Task: estimate the transition-state theory on r2SCAN+rVV10 (no better than guessing on published processes) result for the initial uptake of bis(diethylamino)silane after the inhibitor (dimethylamino)trimethylsilane (100 Pa; a layer with a one-molecule gap in each cell wherever it stays) on clean W(110) vs. a-Si3N4 bearing 4.3 NH2/nm² and 4.3 NH/nm² (precursor gas at 10 Pa) (remark: this method missed its lab check on sticking probabilities; first steps on ideal surfaces, not a film's selectivity; one patch of a glass that a learned potential made; the slab has a lower form; this approach missed its lab check on selectivity; uptake on W(110) may be too high).
Answer: log10 of the W(110)/Si3N4 uptake rate ratio at 150 °C 13.0, log10 of the W(110)/Si3N4 uptake rate ratio at 250 °C 11.9 and log10 of the W(110)/Si3N4 uptake rate ratio at 350 °C 11.2